Calculations on polar orthorhombic HfO2 (Pca2_1) (external pressure of 8 GPa) with optB88-vdW (remark: doubtful: it includes the strain energy of another functional's geometry) yield a relative enthalpy ΔH vs. the P42/nmc polymorph of -25.22 meV/atom.